PBEsol+D3 predicts that a neutral vacant Ca site (15-fold site) in Ca2GaAl2 (C2/m, monoclinic) (pure-element reservoirs, 30-atom supercell) (remark: doubtful: it includes the strain energy of another functional's geometry) has an E_form of 2.83 eV.